DFT results

We ran r²SCAN+rVV10 on Co(Rh) (14-fold site) in Rh3NiAl4 (P4/mmm, tetragonal) (1-in-12 replacement) and found that its substitution energy is 1.38 eV.
We ran MS0 on H(i)^× in SnSi5C6 (P-4m2, tetragonal) (pure-element reservoirs, 48-atom supercell) (remark: doubtful: it includes the strain energy of another functional's geometry) and found that its defect formation energy is 2.19 eV.
When Bi(W) in monoclinic ZnWO4 (1-in-8 replacement) is calculated with PBEsol, the calculated widest band gap in the vicinity of the Fermi level is 1.952 eV and the calculated HOMO-LUMO gap is 0.000 eV.
When Hg(Al) (site 1 of 5) in TiAl3 (I4/mmm, tetragonal) (8.33% Hg doping) is calculated with r2SCAN, the electronic DOS in a window of about ±0.4 eV centered on the Fermi energy is 0.410 states/eV per atom.
We ran PBEsol on the (100) Zr4NbN4 surface (I4/m, tetragonal) (10.6 Å thick film) and found that its surface energy γ is 2.28 J m⁻².
When the (010) Na2CrF4 surface (P21/c, monoclinic) (14.0 Å thick film) is calculated with PBEsol, the surface energy γ is 0.39 J m⁻².
When V(Ba)^× (10-fold site) in Ba2As (Pnma, orthorhombic) (supercell size: 24 atoms, chemical potential limit: As-rich) is calculated with PBEsol, the defect formation energy is -1.10 eV.
When the (100) PbHg4Se5 surface (Imm2, orthorhombic) (4.4 Å thick film) is calculated with PET-MAD-S 1.6 (machine-learned potential), the surface energy γ is 0.17 J m⁻².
We ran HSE06 on the (110) TiNbV surface (P4/nmm, tetragonal) (4.5 Å thick film) and found that its electronic DOS in a window of about ±0.2 eV centered on the Fermi energy is 1.179 states/eV per atom.
When V(S)^× (site 1 of 2) in Sn4AsSeS2 (P2/m, monoclinic) (pure-element reservoirs, 32-atom supercell) is calculated with PBEsol, the defect formation energy is 1.44 eV.
We ran SOGGA on Al6Ge5 (R-3c) and found that its calculated widest band gap in the vicinity of the Fermi level is 0.339 eV and its calculated HOMO-LUMO gap is 0.339 eV.
When InVO4 (Cmcm) is calculated with PBEsol+DMFT, the maximum PM-phase persistent d-shell moment is 0.069 Bohr magnetons and the largest instantaneous d-shell moment m_inst is 1.476 Bohr magnetons.
When the (110) Pd4Au5 surface (I4/mmm, tetragonal) (12.0 Å thick film) is calculated with HSE06, the calculated Eg is 0.00 eV.
When Pd4Si (Fdd2) is calculated with PBEsol, the lattice parameter a is 9.336 Å, the unit cell dimension b is 10.79 Å and the c lattice constant is 5.897 Å.
When Cs2AgBiI2Br4 (I4/mmm, tetragonal) is calculated with PBEsol, the electron band mass is 0.25 mₑ.
When Zn substituting for Pt in PtPdNi2Ge4 (Pm) (1 in 4) is calculated with r2SCAN, the electronic DOS in a window of about ±0.4 eV centered on the Fermi energy is 0.324 states/eV per atom.